Relaxed structures from a DFT study of Ba on Hf's site next to Sn on Hf's site in HfO2 (P21/c)

They can include metastable forms, forms that only their symmetry keeps from distorting, and reference structures, such as a clean host or a free molecule. Many lattices were held, and may come from another functional. Learned potentials proposed many of the starting structures, and made any amorphous part.

A supercell with the defect (1 Ba, 46 Hf, 96 O and 1 Sn atoms, charge -2), relaxed in r2SCAN:
144
Lattice="-4.2489 10.3633 -5.2169 4.2489 10.3633 5.2169 11.0918 -5.1816 -5.2374" pbc="T T T"
Hf 7.821 5.358 -8.913
O 6.689 3.761 -7.725
O 6.405 6.277 -7.689
O 6.765 9.144 -7.554
O 8.48 0.873 -7.043
O 3.428 6.057 -7.021
O 8.663 6.13 -7.035
O 8.515 11.287 -7.038
Hf 5.159 4.944 -6.696
Hf 5.068 10.207 -6.743
Hf 7.323 2.355 -6.315
Hf 2.202 7.555 -6.332
Hf 7.341 7.563 -6.286
O 9.038 3.467 -6.051
O 3.936 8.611 -6.092
O 3.894 3.444 -6.041
O -1.191 8.621 -6.037
O 9.059 8.66 -6.028
O 5.704 1.296 -5.355
O 10.88 6.435 -5.35
O 10.782 1.272 -5.332
O 0.615 6.434 -5.349
O 5.706 6.459 -5.275
O 0.603 11.606 -5.325
O 10.852 11.592 -5.338
O 5.725 11.672 -5.332
O 6.216 3.944 -5.114
O 1.124 9.097 -5.133
O 6.194 9.124 -5.063
O 7.966 1.852 -4.374
O 2.902 6.928 -4.42
O 8.046 6.92 -4.405
O -2.157 12.107 -4.388
O 2.88 12.14 -4.361
O 8.025 12.115 -4.412
Hf 9.775 8.011 -4.163
Hf 4.613 13.168 -4.15
Hf 4.642 2.808 -4.148
Hf 9.754 2.823 -4.137
Hf -0.433 7.964 -4.141
Hf 4.643 7.996 -4.136
Hf 9.796 13.139 -4.134
Hf -0.458 13.175 -4.126
Ba 9.584 -2.585 -4.034
Hf 11.931 0.174 -3.715
Hf 6.843 0.259 -3.69
Hf 1.745 5.388 -3.708
Hf 6.832 5.419 -3.699
Hf 11.999 5.391 -3.719
Hf 1.745 10.572 -3.709
Hf 6.847 10.592 -3.703
Hf 12.002 10.569 -3.719
Sn 6.87 15.593 -3.572
O 8.579 4.367 -3.462
O 3.482 9.528 -3.454
O 8.61 -0.489 -3.406
O 3.477 4.333 -3.447
O -1.574 9.481 -3.418
O 8.551 9.496 -3.44
O 3.486 14.708 -3.431
O 8.69 14.712 -3.423
O 10.431 6.506 -2.81
O 5.257 1.357 -2.718
O 10.428 1.393 -2.707
O 0.187 6.505 -2.723
O 5.235 6.54 -2.716
O 0.218 11.702 -2.728
O 5.263 11.697 -2.725
O 10.399 11.662 -2.741
O 5.287 16.815 -2.741
O 0.69 3.816 -2.559
O 10.838 9.04 -2.57
O 5.808 -1.36 -2.531
O 5.771 3.855 -2.518
O 10.895 3.873 -2.507
O 0.715 9.006 -2.511
O 5.767 9.038 -2.488
O 0.682 14.212 -2.503
O 5.791 14.167 -2.503
O 2.52 0.849 -1.816
O 2.477 6.018 -1.803
O 7.489 6.014 -1.816
O 12.734 6.014 -1.809
O 2.473 11.185 -1.778
O 7.596 11.248 -1.822
O 2.478 16.377 -1.77
O 7.515 0.866 -1.689
Hf 4.225 -0.231 -1.551
Hf 9.272 4.995 -1.557
Hf -0.897 4.91 -1.527
Hf 4.211 4.973 -1.531
Hf -0.843 10.143 -1.509
Hf 4.2 10.136 -1.522
Hf 9.316 10.16 -1.542
Hf -0.892 15.342 -1.537
Hf 4.195 15.328 -1.52
Hf 11.464 7.522 -1.191
Hf 1.334 2.374 -1.09
Hf 6.388 2.397 -1.08
Hf 11.566 2.398 -1.11
Hf 1.298 7.521 -1.078
Hf 6.413 7.577 -1.076
O 13.16 8.643 -1.116
Hf 1.327 12.736 -1.096
Hf 6.429 12.714 -1.077
Hf 1.324 17.922 -1.073
O 3.08 13.76 -0.862
O 3.101 3.415 -0.841
O 8.14 3.449 -0.824
O 13.288 3.459 -0.809
O 3.039 8.597 -0.836
O 8.069 8.723 -0.81
O 9.61 6.594 -0.411
O -0.026 1.056 -0.189
O 4.842 6.432 -0.107
O 4.87 11.601 -0.119
O 0.38 4.008 -0.02
O 5.363 3.947 0.114
O 10.427 4.011 0.11
O 0.263 9.098 0.119
O 5.319 9.101 0.117
O 10.448 9.171 0.056
O 0.282 14.282 0.1
O 5.363 14.292 0.081
O 0.277 19.374 0.145
O 11.697 6.827 0.696
O 2.045 6.881 0.802
O 7.136 6.945 0.83
O 2.073 12.1 0.82
O 7.169 12.085 0.809
O 2.072 17.282 0.816
Hf 8.951 7.949 1.021
Hf 3.765 7.96 1.074
Hf 3.801 13.159 1.075
Hf 6.004 5.411 1.518
Hf 6.018 10.554 1.525
O 2.676 14.746 1.691
O 2.619 4.331 1.791
O 2.623 9.481 1.775
O 7.745 9.481 1.784
O 4.439 6.52 2.501
O 4.443 11.684 2.467
O 4.937 9.014 2.72
Hf 3.378 10.118 3.683
